Within r²SCAN, the (01-15) rhombohedral YGaO3 surface (space group R-3, rhombohedral) is found to have a surface energy of 1.14 J/m². monoclinic RbNaCd3O4 (space group Cm, monoclinic) was studied in r²SCAN, where its electronic permittivity by r2SCAN equals 4.54. Within r²SCAN, trigonal Ta4MoC4 (space group P3m1, trigonal) is found to have a mean linear thermal expansion at 300 K in the full quasi-harmonic approximation by r2SCAN of 5.8 10⁻⁶/K and a share of the positive part of the expansion at 300 K that modes with a negative Grüneisen parameter cancel, by r2SCAN of 0.00 %. trigonal ScHfSbO6 (space group P312, trigonal) was studied in r²SCAN, where its density equals 6.72 g/cm³, its energy above competing phases equals 120 meV/atom and its cohesive energy equals 6.18 eV/atom.